Calculated properties

[DD-PBE0 on HSE06 geometries] alpha-quartz SiO2 (P3221), Si-site Sn adjacent to the O self-interstitial, charge +2, spin 1, about C1 symmetry, nucleus: O with 2 Si at 1.57 to 1.65 Å, 3.43 Å from the atom with the most spin: isotropic ¹⁷O hyperfine coupling a = -3.55 MHz, axial ¹⁷O hyperfine coupling b (A∥ = a + 2b) = -1.35 MHz, quadrupole coupling eQVzz/h of ¹⁷O = -5.16 MHz, net spin on the atom (in its Voronoi cell) = 0.012 electrons
[DD-PBE0 on HSE06 geometries] monoclinic HfO2 (P21/c), O-site C, charge +1, spin 1/2, on the O site with 3 Hf at a mean 2.08 Å, about C1 symmetry, nucleus: O with 1 C at 1.46 Å and 3 Hf at 2.20 to 2.22 Å, 1.46 Å from the atom with the most spin: isotropic ¹⁷O hyperfine coupling a = -9.84 MHz, axial ¹⁷O hyperfine coupling b (A∥ = a + 2b) = -11.3 MHz, quadrupole coupling eQVzz/h of ¹⁷O = -7.38 MHz, net spin on the atom (in its Voronoi cell) = 0.069 electrons